DFT results

Cu2SiTe3 in Fdd2, no. 43, germanium-for-silicon substitution, substituted fraction x = 1/4 by DFT-PBEsol => calculated highest occupied to lowest unoccupied eigenvalue gap 0.000 eV
Y3Sc2 intermetallic in R-3m, no. 166, neutral vacant yttrium site (next to 3 Sc and 9 Y), supercell of 35 atoms by DFT (LDA) => N(E) within ~0.4 eV of E_F 1.752 states/eV per atom
GeO4V in I4_1md, no. 109 by DFT-r2SCAN => absorption edge at α = 10 μm⁻¹ 2.390 eV, extinction coefficient κ (λ = 589 nm) 0.142, refractive index at 193 nm 2.323
potassium strontium beryllium fluoride (K2SrBe2F8) in R-3m, no. 166, gallium-for-beryllium substitution, substituted fraction x = 1/8 by r²SCAN+D3(BJ) => substitution energy 5.42 eV
HfScNbB6 in P-6m2 by rSCAN => N(E) within ~0.4 eV of E_F 0.110 states/eV per atom
sodium lithium zinc oxide (NaLiZnO2) in C2/m, no. 12, (100) surface plane, film thickness 21.1 Å by DFT-r2SCAN => surface energy γ 0.56 J m⁻²
Hf2VS4Te2, sheet by DFT-r2SCAN => electron work function 5.74 eV
NO4Sc6 in C2, no. 5 by DFT-r2SCAN => crystal density 4.311 g/cm3, ⟨d_NN⟩ 2.190 angstrom, lattice parameter a 5.481 angstrom, unit-cell parameter b 9.484 angstrom, c-axis length 5.465 angstrom, lattice angle β of the conventional cell 109.4 degrees